| compound | symmetry | method | remark | enthalpy of mixing ΔH_mix from the R3m end members Mg2Zn2SSe3 and Mg2Zn2TeSe3 [meV atom⁻¹] |
|---|---|---|---|---|
| Mg4Zn4TeSSe6 | Cm | PBE0-1/3 | doubtful: it includes the strain energy of another functional's geometry | -0.512 |